Computed values

* RbMg(CO3)F [P-62m]: r²SCAN root mean square atomic displacement (Rb, ∥ c, 298 K) 0.113 Å, rms displacement of Rb perpendicular to c at 298 K 0.123 Å, root mean square atomic displacement (Mg, ∥ c, 298 K) 0.086 Å, rms displacement of Mg perpendicular to c at 298 K 0.085 Å, root mean square atomic displacement (C, ∥ c, 298 K) 0.103 Å, rms displacement of C perpendicular to c at 298 K 0.083 Å
* Nb2Cs3Cl9 [No. 194]: r2SCAN+rVV10 root mean square atomic displacement (Cs, ∥ c, 298 K) 0.141 Å, rms displacement of Cs perpendicular to c at 298 K 0.159 Å, root mean square atomic displacement (Nb, ∥ c, 298 K) 0.110 Å, rms displacement of Nb perpendicular to c at 298 K 0.117 Å, root mean square atomic displacement (Cl, ∥ c, 298 K) 0.136 Å, rms displacement of Cl perpendicular to c at 298 K 0.150 Å